Computed values

With SevenNet-0 (machine-learned potential), we obtain for SrPb2F6 (strontium lead fluoride) (P-3m1) a bulk modulus B_0 of 61 GPa.